| Compound | Symmetry | Case | Theory | Total magnetic moment per atom [μB/atom] |
|---|---|---|---|---|
| MnPt4Ni5 | P4/m | - | r2SCAN | 0.96 |
| uranium rhodium carbide U2RhC2 | No. 139 | (001) slab, 6.2 Å thick film | PBEsol+SOC | 0.39 |